We ran r²SCAN+rVV10 on monoclinic PdTeSe₄ [C2/m, No. 12] and found that its 400–700 nm absorption cross section per volume of a sphere in water in the small-particle limit is 9.4 μm²/μm³ and its 700–1350 nm absorption cross section per volume of a sphere in water in the small-particle limit is 2.0 μm²/μm³. When Ba2CaYCo8O14 [P1] is calculated with HSE, the largest magnitude of the magnetisation integrated over one Co-centred atomic sphere is 2.86 μ_B and the largest magnitude of the magnetisation integrated over one O-centred atomic sphere is 0.19 μ_B. We ran r²SCAN on trigonal CaSn(SO₄)₂ [P3̄m1, No. 164] and found that its Sn 5s orbital occupancy per atom is 1.9, its tin 5s band centre (filled states only, valence band top at zero) is -3.25 eV, its Sn 5p orbital occupancy per atom is 0.8, its tin 5p band centre (filled states only, valence band top at zero) is -5.47 eV, its S 3p orbital occupancy per atom is 1.2 and its sulfur 3p band centre (filled states only, valence band top at zero) is -6.64 eV. We ran r²SCAN+rVV10 shifted to the HSE06 gap on tetragonal TiP₂S₈ [P4̄n2, No. 118] and found that its n(0) is 2.40, its high-frequency dielectric constant is 5.74, its refractive index at 589 nm is 2.61, its long-wavelength birefringence is 0.126, its Δn at 589 nm is 0.094 and its direct absorption edge (α = 1 μm⁻¹) is 2.18 eV. We ran r²SCAN on monoclinic GaSn₄ [C2/m, No. 12] and found that its Ga-site Vzz is 2.66 ×10²¹ V/m², its asymmetry parameter η of the Ga EFG tensor is 0.62, its magnitude of e²qQ/h at the Ga site is 11.0 MHz and its position of the highest-frequency peak in the gallium NQR spectrum is 5.83 MHz. When Au2SbTe [R3m] is calculated with r²SCAN, the Fermi-level density of states is 0.37 per eV per atom. When orthorhombic Rb₂NaNbSe₄ [Fddd, No. 70] is calculated with r²SCAN+rVV10, the average QTAIM atomic volume of Rb is 31.0 Å³, the average QTAIM atomic volume of Na is 10.3 Å³, the average QTAIM atomic volume of Nb is 15.9 Å³ and the average QTAIM atomic volume of Se is 46.4 Å³. When monoclinic MgAgZn₃ [P2₁/m, No. 11] is calculated with r²SCAN, the elastic modulus c44 is 12.7 GPa, the elastic modulus c55 is 24.3 GPa, the elastic modulus c66 is 34.5 GPa, the elastic modulus c15 is -8.6 GPa, the elastic modulus c25 is -9.3 GPa and the elastic modulus c35 is 9.1 GPa. We ran r²SCAN on orthorhombic MgAg₅Zn₂Ga [Cmc2₁, No. 36] and found that its magnitude of e²qQ/h at the Ga site is 19.7 MHz and its position of the highest-frequency peak in the gallium NQR spectrum is 11.2 MHz. We ran r²SCAN on cubic NiIrCuSn [F4̄3m, No. 216] and found that its unscreened intraband plasma energy is 5.72 eV, its lowest plasmon energy ħω_pl is 13.93 eV, its plasmonic FOM (−Re ε/Im ε) at 633 nm is 0.13, its solar absorptance αs (opaque) is 40 %, its luminous transmittance of a 10 nm thick film is 31 % and its avg. Im ε_inter for λ from 800 to 2500 nm is 24. When cubic CaSc₂O₄ [Fd3̄m, No. 227] is calculated with r²SCAN, the splitting of the top two valence bands is 0.00 eV. When tetragonal Li₄Pt₂PbSn [P4̄m2, No. 115] is calculated with r²SCAN, the E_form is -0.61 eV atom⁻¹. We ran HSE on orthorhombic RaAg₂SiS₄ [I222, No. 23] and found that its calculated Eg (direct) is 2.43 eV, its calculated energy gap including spin-orbit interaction is 2.02 eV and its calculated min. direct gap (incl. SOC) is 2.43 eV. We ran r²SCAN on tetragonal Zr₂CoNi₉ [P4/mmm, No. 123] and found that its local magnetic moment on Co is 2.21 μ_B. We ran r²SCAN on Ca4Tl3Sn [P4/mmm] and found that its average QTAIM atomic volume of Ca is 15.6 Å³, its average QTAIM atomic volume of Tl is 41.4 Å³ and its average QTAIM atomic volume of Sn is 42.7 Å³. We ran r²SCAN on tetragonal CaAuZnAl₂ [I4mm, No. 107] and found that its total DOS at the Fermi energy calculated with SOC is 0.37 per eV per atom. When orthorhombic TaRhCu [Ama2, No. 40] is calculated with r²SCAN, the plasma frequency is 2.69 eV, the root mean square (RMS) electron velocity on the Fermi surface is 3.16 ×10⁵ m/s, the ρλ is 26.1 ×10⁻¹⁶ Ω m², the ħω_p,min is 2.44 eV, the plasma frequency along the direction where it is highest is 2.87 eV and the ρ0λ along the best axis is 23.7 ×10⁻¹⁶ Ω m². We ran r²SCAN+rVV10 on monoclinic C₁₂H₁₅NO₈S [P2₁, No. 4] and found that its hole mass along an axis tilted 14° from [101̄] is 12 mₑ and its m*h,b is 37 mₑ. When ScTi3 [P63/mmc] is calculated with r²SCAN, the atomic volume is 18.8 Å³ per atom. We ran r²SCAN+rVV10 on C14H12BBrF4O2 [P-1] and found that its splitting of the top two valence bands is 0.00 eV. When rhombohedral Co₂ZnC [R3̄m, No. 166] is calculated with r²SCAN, the real part of the dielectric constant at a wavelength of 633 nm is 6.5 and the dielectric loss factor ε″ at 633 nm wavelength is 15. We ran r²SCAN+U on monoclinic AlWO₄ [P2₁/c, No. 14] and found that its Al 3p orbital occupancy per atom is 0.6, its aluminum 3p band centre (filled states only, valence band top at zero) is -5.08 eV, its W 5d orbital occupancy per atom is 3.2, its tungsten 5d band centre (filled states only, valence band top at zero) is -4.67 eV, its O 2p orbital occupancy per atom is 5.0 and its oxygen 2p band centre (filled states only, valence band top at zero) is -4.05 eV. When CsNaRuBr6 [C2] is calculated with r²SCAN+rVV10 shifted to the HSE06 gap, the refractive index at 589 nm at 17° to the c axis is 2.03, the n (λ = 589 nm, E at 20° to a) is 2.14 and the nb(589 nm) is 2.27. We ran r²SCAN on tetragonal BaPt₄Ga₂ [P4₂/mnm, No. 136] and found that its Ga 4p orbital occupancy per atom is 2.2 and its normalized first moment of the occupied Ga 4p projected density of states about EF is -3.79 eV. When YPdPb [P-62m] is calculated with r²SCAN, the reflectance trough wavelength is 500 nm and the reflectance R(λ_dip) is 44 %. When monoclinic MnV₂S₄ [C2/m, No. 12] is calculated with r²SCAN, the atomic volume is 17.3 Å³ per atom. When cubic Rb₂HgNiF₆ [Fm3̄m, No. 225] is calculated with r²SCAN+U, the VB1–VB2 splitting in the spin channel of the VBM is 0.51 eV. We ran r²SCAN on rhombohedral LaCo₂Cu [R3̄m, No. 166] and found that its average partial charge on lanthanum by Bader partitioning is 1.33 e, its average partial charge on cobalt by Bader partitioning is -0.43 e and its average partial charge on copper by Bader partitioning is -0.47 e. We ran r²SCAN+U on orthorhombic RbMoF₆ [Immm, No. 71] and found that its electron effective mass mn* (density of states) is 15 mₑ, its effective density of states at the conduction band edge at 300 K is 1.5e+21 cm^-3, its separation between the lowest conduction band and the next one of the same spin is 0.00 eV, its energy separation to the opposite-spin conduction band minimum is 0.53 eV, its valence-band density-of-states effective mass is 18 mₑ and its hole effective density of states (Nv) at 300 K is 2e+21 cm^-3. We ran r²SCAN on Sc8CN3 [R-3m] and found that its width of the hyperbolic region is 0.03 eV and its avg. Im ε_inter for λ from 800 to 2500 nm is 16. We ran r²SCAN+rVV10 on rhombohedral K₃La₃ZrSe₈ [R3̄m, No. 166] and found that its electron effective mass in the ab plane is 0.62 mₑ and its me* along c is 2.4 mₑ. When orthorhombic WNi₆Sb [Pmm2, No. 25] is calculated with r²SCAN, the E_form is -0.04 eV atom⁻¹.